Calculated properties

Calculations on AlIn3S4Se2 [Cm] with optB88-vdW yield an E_mix (ref. In₂S₂Se and Al₂S₂Se, both I41md) of -3.321 meV atom⁻¹.